A complex of a S-on-N substitution and a B-site vacancy in c-boron nitride (charge -1, spin 1/2, about C3v symmetry, nucleus: N with 4 B at 1.55 to 1.60 Å, 4.81 Å from the atom with the most spin, mean of 3 alike) was studied in HSE06, where its p-projected spin magnetization within the atom's PAW sphere equals 0.009 electrons.
Within HSE06-D3(BJ)//r2SCAN+rVV10 with a CCSD(T) cluster correction, the etch step (*O)SiF3 + F(g) → *O• + SiF4(g) (F• breaking the last Si-O back bond, from the Si side; once the site has reacted with 2 HF) on α-cristobalite SiO2(101) with 4.9 F atoms per nm² (1.63 nm² surface cell) (remark: this method missed its lab check on barriers; a barrierless path may exist; semilocal DFT tends to lower or remove radicals' barriers) is found to have an activation energy from the adsorbed state of 0.67 eV, a ΔETS (relative to the separated reactants) of 0.67 eV, an activation energy of the reverse reaction, measured from the adsorbed products of 1.49 eV and a max_(i<j) (Ej − Ei) along the reaction path, including desorption of 0.67 eV.
Within HISS, interstitial O in amorphous In-Ga oxide (In:Ga = 1:5) (at a site where it rests at charge 0 as a peroxide ion, with O bonded to Ga at 2.00 Å, Ga at 2.02 Å, and O bonded to Ga at 1.86 Å, In at 2.52 Å, Fermi level at the conduction band minimum, against ½O2) (remark: a learned potential made the glass; not checked against measurements, and a related check on crystals missed; one site in one model; includes a lasting rearrangement of the glass) is found to have an E_f (q = -2) of -2.49 eV.
An I atom (in I3Si; bonded to Si, and to Hf of the surface; one of 2 alike) of reacted SiI4 (split into I3Si (on Hf and O) and I (on Hf)) on bare, unpassivated (-111) surface of the monoclinic polymorph of HfO2 (areal coverage of 0.76 per square nanometer) was studied in PBEsol ΔSCF on r2SCAN+rVV10 geometries (remark: its lab check passed, but had no case like this; other products may be lower), where its EB(I 3d5/2) (adsorbate-free surface E_vac = 0, calibrated to one experimental line) equals 625.94 eV.
A Ta substitutional in α-germanium (relaxed off-site Ta, interstitial–vacancy-like configuration, defect charge +1, excluding scattering by free electrons and holes) was studied in HSE06 (partly with r2SCAN force constants) + T-matrix and Boltzmann transport (remark: the same calculation in r2SCAN missed its lab check on dopants that give free carriers; from a small supercell, whose images affect the defect strongly), where its κL at 300 K with 1 × 10¹⁷ defects/cm³ equals 66.3 W m⁻¹ K⁻¹, its lattice component of the thermal conductivity at 300 K with 1 × 10¹⁸ defects per cm³ equals 64.9 W m⁻¹ K⁻¹, its phonon thermal conductivity at 300 K and a defect density of 1 × 10¹⁹ cm⁻³ equals 55.2 W m⁻¹ K⁻¹ and its κ_latt(300 K) at a defect concentration of 1×10²⁰ cm⁻³ equals 30.5 W m⁻¹ K⁻¹.
Within PBEsol on HSE06 geometries, interstitial H (charge -1; 2.1 Å into the amorphous SiO2 from the interface at the Si face (0001) of 4H-SiC; nearest its centre are H at 0.0 Å, Si at 1.5 Å and H at 1.9 Å) in a stack of 4H-SiC with a nitrided SiO2 dielectric on its polar faces (remark: atoms' shifts narrowly missed their lab check; one small model of the interface) is found to have an initial-state O 1s XPS shift produced by the defect at a single atomic site 3.6 Å from its center of -0.43 eV, an initial-state C 1s XPS shift produced by the defect at a single atomic site 3.7 Å from its center of -0.51 eV and an initial-state Si 2p XPS shift produced by the defect at a single atomic site 3.8 Å from its center of -0.40 eV.
the aqueous cleavage of the Si-Si bond of Si(NH2)3-SiH3 (a cluster model of silicon-rich nitride) by OH⁻ (3 further explicit waters, etchant at 1 mol/L, associative path) was studied in PBE0-D3(BJ)/SMD//B3LYP-D4 (remark: this method missed its lab check), where its free energy of the product complex with respect to the isolated reactants at 25 °C equals -81.2 kJ/mol.
Within r2SCAN+rVV10, a Si₂Ge≡Ge• centre near the SiO2/relaxed Si0.5Ge0.5(001) interface (0.5 Å into the Si0.5Ge0.5 from interface 2, total charge 0, reaction: Ge-H + H′2 → Ge-H′ + HH′) (remark: one path at one site in one model; the same calculation in HSE06 missed its lab check) is found to have an initial state (IS) energy with the noninteracting neutral passivated defect and H2 gas molecule as the reference of 0.16 eV, an E(TS) w.r.t. isolated passivated site (q = 0) + gas-phase H2 of 2.30 eV and a relative energy of the final state (zero = neutral passivated site alone + H2 gas) of 0.16 eV.
Ti_i in amorphous Ta50C25N25 (inserted into the largest voids, then relaxed, average over sites) was studied in r2SCAN (remark: this method missed its lab check; a learned potential made the glass; a lower path may be missing; the glass settled further at some sites; an estimate, as the glass settled further at some sites; single hops understate the barrier to diffusion), where its saddle-point energy of the lowest-barrier hop relative to bulk Ti equals 0.89 eV.
the reaction Ni(acac)2* + H* → Ni(acac)* + Hacac* on Ni/Si-terminated NiSi(010) (axes b < a < c) (Hacac: acetylacetone (enol), acac: acetylacetonate) was studied in harmonic transition-state theory on r2SCAN+rVV10//rev-vdW-DF2 (remark: the same calculation in rev-vdW-DF2 missed its lab check on barriers; the surface itself rearranges; a lower minimum lies just before the saddle; only an estimate, as no saddle converged), where its log10 of the forward rate constant in s⁻¹ at 200 °C, per site at unit coverages equals -0.7, its log10 of the forward rate constant in s⁻¹ at 300 °C, per site at unit coverages equals 1.6 and its log10 of the forward rate constant in s⁻¹ at 400 °C, per site at unit coverages equals 3.3.
An S atom (bonded to 4 W of the surface) of reacted SOCl2 (split into S (on W), O (on W) and 2 × Cl (on W)) on bare W(110) (coverage 0.88 per nm²) was studied in RPBE ΔSCF on r2SCAN+rVV10 geometries (remark: not checked against measurements; other products may be lower), where its S 2p3/2 CLS after adding the surface's pre-adsorption work function (ref. S bonded to O and 2 Cl in SOCl2 gas) equals -7.39 eV.
SiH3 on Mo(321) with 6.3 preadsorbed I atoms per nm² (surface cell area 1.11 nm²) was studied in rev-vdW-DF2, where its net adsorbate charge (Bader partitioning of the electron density) equals -0.54 e, its ΔΦ (after minus before adsorption) equals -0.07 eV and its wavenumber of the stiffest harmonic adsorbate mode equals 2073 cm⁻¹.
Within BEEF-vdW on rev-vdW-DF2 geometries, an ordered monolayer of the amine C10H6F17N (R-NH2 → RNH2*, R = 1H,1H,2H,2H-perfluorodecyl) on pristine (10-10) face of AlN (molecules packed at 2.59 per nm², 2 to a cell) (remark: this kind of calculation missed its lab check; such changes were mostly too negative; protons moved, so the layer isn't quite the equation's product) is found to have a work function change upon coating (vacuum level shift, no band bending) of -0.47 eV.
Hf(N(CH3)2)3(NH2)Cp adsorbed on Hf/N-terminated HfN(100) was studied in optB88-vdW//rev-vdW-DF2 (remark: the same calculation in rev-vdW-DF2 missed its lab check), where its E_f (vs. Hf(s), CH4(g), NH3(g), H2(g)) equals 4.22 eV.
Within r2SCAN, an O vacancy holding one H in amorphous Ga-Sn oxide (Ga:Sn = 1:1) (mean over sites, Fermi level at the conduction band minimum, against ½O2 and ½H2) (remark: a learned potential made the glass; not checked against measurements) is found to have an E_f (q = +1) of 3.22 eV.
Within PBE0-D3(BJ)/SMD//B3LYP-D4, the wet-etch step in which HF in water breaks the Sc-N bond of the ScN cluster model Sc(OH)2(H2O)-NHSc(OH)2(H2O) (3 additional explicit H₂O, etchant at 1 mol L⁻¹, path starting with binding of the new group at the metal center) (remark: this method missed its lab check; the metal has fewer neighbors than in many solids, so may react far more easily than its film; the metal may hold too few waters; ωB97M-V's barriers on metals are below measured ones; forms with a further bridge, which can be much lower, were left out) is found to have a Gibbs free energy barrier at 25 °C (largest rise from the reactants or any preceding minimum) of 45.1 kJ/mol and a log10 of the reaction rate per bond in 1/s from the Eyring equation at 25 °C with 1 M etchant of 4.9.
Within r2SCAN, an O atom (neighbours Zn at 1.89 Å (which has 3 O), In at 2.05 Å (5 O), In at 2.13 Å (5 O); H at 2.23 Å; 1.83 Å from the defect) at an O vacancy with one H 3.5 Å away (charge -1; as H on metal; the missing O was bonded to 1 In, 1 Ga and 1 Zn; the metals nearest to the vacant site are Zn at 1.7 Å, In at 1.9 Å, In at 2.4 Å, Zn at 3.3 Å and In at 3.4 Å) in amorphous In-Ga-Zn oxide (In:Ga:Zn = 2:1:2) (remark: such values missed their lab check; a learned potential made the glass; it may ionize in a larger cell; metals trap two of the electrons, and in HSE06 such forms are almost never as stable as charge +1) is found to have a ¹⁷O QCC (C_Q) of 3.14 MHz and a ηQ of 0.42.
t-phase Hf0.5Zr0.5O2 (P42/nmc) with 3.12% Mg (cation-site basis) and 1.56% compensating O vacancies (O-site basis) (epitaxial constraint: polar phase (001), biaxial strain +1%, orientation of lowest energy for this phase, 1 SQS, Zr16Hf15MgO63) was studied in r2SCAN (remark: the same calculation in r2SCAN+rVV10 missed its lab check; the tetragonal cell is distorted, and is tetragonal only on average), where its energy above the polar Pca2_1 film equals 44.8 meV per formula unit.
An O atom (bonded to 2 In and 1 Ga; 3.72 Å from the defect) at an O vacancy (charge +2; the missing O was bonded to 2 Ga and 1 Zn; nearest metals Ga at 1.7 Å, Ga at 2.3 Å, Zn at 2.5 Å, Ga at 3.4 Å and Zn at 3.7 Å) in amorphous In-Ga-Zn-O (In:Ga:Zn = 2:3:1) was studied in r2SCAN (remark: not checked against measurements; a learned potential made the glass; includes a lasting rearrangement of the glass; without the cell's charged background, about 0.2 eV higher per unit of positive charge; with the core hole its sign may differ), where its O 1s BE shift (initial state only) vs. mean O BE of the defect-free film equals -0.08 eV and its change in the atom's initial-state O 1s binding energy on introducing the defect equals 0.31 eV.
the gas-phase dissociative ionization e⁻ + GeCl(NMe2) → GeCl + NMe2⁺ (rearranged) + 2 e⁻ was studied in r2SCAN-D4//ωB97X-D3(BJ) (remark: not checked against measurements), where its thermodynamic threshold (T = 0 K) equals 9.16 eV.
Within RPBE//rev-vdW-DF2, CH3CH(CH3)NH(ads) on Ni2Al3(10-11) with Al termination (remark: the same calculation in rev-vdW-DF2 missed its lab check) is found to have an E_f [CH4(g)/NH3(g)/H2(g) reference] of 1.38 eV.
An In atom (neighbours O at 2.08, 2.17, 2.22, 2.34 and 2.36 Å; H at 1.83 Å; nearest metal Zn at 2.91 Å; 1.83 Å from the defect) at interstitial H (charge -1; as H on metal; nearest metals In at 1.8 Å, In at 1.9 Å, Zn at 2.9 Å, Zn at 3.0 Å and Zn at 3.2 Å) in amorphous In-Zn mixed oxide with a molar In-to-Zn ratio of 1:1 was studied in HSE06 on r2SCAN geometries (remark: such values missed their lab check, which had only other elements; a learned potential made the glass; usually not the lowest form at this charge), where its quadrupole coupling constant C_Q of ¹¹⁵In equals -219 MHz and its ηQ equals 0.81.
A free-standing 1.54 nm diameter [110] nanowire of Ta (tantalum metal) [Im-3m, #229] (periodic cell containing 48 atoms) was studied in PBEsol on rescaled r2SCAN geometries (remark: this method missed its lab check on elements' work functions), where its Φ equals 3.96 eV.
A complex of a C-on-O substitution and a Ga-on-Zr substitution in monoclinic zirconium oxide [P2_1/c, #14] (charge 0, spin 1/2, on the O site with 3 Zr at a mean 2.09 Å, about C1 symmetry, nucleus: O with 3 Zr at 2.03 to 2.18 Å, 2.98 Å from the atom with the most spin) was studied in DD-PBE0 on HSE06 geometries (remark: this charge is never the stable one), where its isotropic ¹⁷O HFCC equals -6.68 MHz, its electron–nuclear dipolar coupling constant T for ¹⁷O (A∥ = A_iso + 2T) equals -2.46 MHz, its quadrupolar coupling constant χ of oxygen-17 equals 0.68 MHz and its Voronoi atomic spin population ρ equals 0.019 electrons.